{"formula": "am-Al2O3 with a surface OH concentration of 7.2 per nm²", "case": "Al atom (bonded to 3 Cl, and to O of the surface) of intact adsorbed AlCl3, adsorbed at an areal density of 0.90/nm²", "xc": "PBEsol ΔSCF on r2SCAN+rVV10 geometries", "remark": "its lab check passed, but had no case like this; one small patch, and a learned potential made the glass; the surface is metastable, as it has a lower form; its calibration, in a metal, may not carry over; a bond of the surface opens", "Al 2p3/2 core-level binding energy (CLBE, from the surface's pre-adsorption vacuum level, aligned to one measured peak) [eV]": 79.75}
{"formula": "bare RuAl(110)", "case": "surface Al atom (bonded to 6 Ru and 2 Al, and to O of the adsorbate; level with the adsorbate-free surface's top heavy atom) beside reacted SOCl2 (split into OS (on Al and Ru) and 2 × Cl (on Al and Ru)), coverage 1.00 per nm²", "xc": "RPBE ΔSCF on r2SCAN+rVV10 geometries", "remark": "its lab check passed, but had no case like this; its calibration, in a metal, may not carry over; other products may be lower", "Al 2p3/2 XPS peak position on a Fermi-referenced binding-energy scale calibrated with one measured line [eV]": 72.33}
{"formula": "clean NiAl(110) surface", "case": "surface Al atom (bonded to 6 Ni and 4 Al, and to Ga of the adsorbate; 0.1 Å above the adsorbate-free surface's top heavy atom) beside intact adsorbed GaEt3, adsorbed at an areal density of 1.08/nm²", "xc": "RPBE ΔSCF on r2SCAN+rVV10 geometries", "remark": "its lab check passed, but had no case like this; its calibration, in a metal, may not carry over; at best metastable, as a reacted form is lower", "Al 2p3/2 XPS peak position on a Fermi-referenced binding-energy scale calibrated with one measured line [eV]": 72.80}
{"formula": "F-covered AlN(0001) (3 F per 4 topmost Al)", "case": "surface Al atom (bonded to F and 3 N; 1.7 Å below the surface's top heavy atom; one of 3 alike)", "xc": "PBEsol ΔSCF on r2SCAN+rVV10 geometries", "remark": "its lab check passed, but had no case like this; the slab has an unscreened polarization field; its calibration, in a metal, may not carry over", "Al 2p3/2 binding energy (referenced to the vacuum level, calibrated to one measured line) [eV]": 79.89}